Within r2SCAN meta-GGA, an In atom (bonded to 5 O at 2.08 to 2.18 Å) in amorphous InGaZnO4 of low density (4.75 g/cm³) (defect-free, quenched sample 5) (remark: such values missed their lab check, which had only other elements; a learned potential made the glass) is found to have a ¹¹⁵In C_Q of -210 MHz and a quadrupole asymmetry parameter η of 0.66.